Calculated properties

| Formula | Space group | Theory | n_∞ | Optical dielectric constant | n at 589 nm | Double refraction at long wavelengths | Optical anisotropy Δn (589 nm) | Optical absorption edge at 1 μm⁻¹ (direct transitions only) [eV] |
|---|---|---|---|---|---|---|---|---|
| BaSn3O4 | P-62c | r2SCAN shifted to the HSE06 gap | 2.31 | 5.33 | 2.49 | 0.067 | 0.075 | 2.58 |